Computed values

formula  symmetry  system  method  remark  formation enthalpy [eV per atom]
Sn3C4  C2/m  -  TPSS  doubtful: it includes the strain energy of another functional's geometry  0.91
Cs4RbKSb2  P-62m  -  HSE06  -  -0.44
Nb2MoO6  P-31m  -  RPA@r2SCAN  -  -2.28
Cu2CdGeSeS3  Cm  Cm order with 50% unlike pairs  MACE-MPA-0 (machine-learned potential)  -  -0.38
AlGa3Sn4Te4  Pm  -  PET-MAD-S 1.6 (machine-learned potential)  doubtful: it includes the strain energy of another functional's geometry  -0.24
MgCuS2  P3m1  -  PET-MAD-S 1.6 (machine-learned potential)  -  -0.87
Sn4HgSe2Te3  R3m  -  PET-OMAD-S (machine-learned potential)  -  -0.30
Cd2CuC10N4O8H14Cl4  P-1  -  HSE06  -  -0.63